Calculated properties

| crystal | symmetry | method | remark | volume [Å³/atom] |
|---|---|---|---|---|
| ZrSnS3Se | Cm | rVV10 | - | 25 |
| ZrPd3Hg4 | I4/mmm | DFT (PBEsol) | - | 18 |
| IrNiCu2Ag3 | Cm | r2SCAN meta-GGA | - | 14 |
| CoCu2Al4 | R-3m | r2SCAN meta-GGA | - | 13 |
| In2Ga3N3As2 | Cm | r2SCAN meta-GGA | - | 17 |
| Cs2KInBr4 | I4/mmm | r²SCAN-L | - | 42 |
| Li2TlICl2 | I-42m | WC | - | 27 |
| Y4Bi3PS4 | I-42m | r2SCAN meta-GGA | - | 24 |
| Sr4Ca3 | I4/mmm | PET-MAD-S 1.6 (machine-learned potential) | doubtful: it relaxed to a cell whose proportions differ from the given one's by over 8% | 50 |
| Hg2SeTe | I-42m | Stillinger-Weber (force field) | - | 31 |
| RuIr4 | I4/m | r2SCAN meta-GGA | - | 14 |
| CaAu2Al | R-3m | r²SCAN+D3(BJ)-ATM | - | 21 |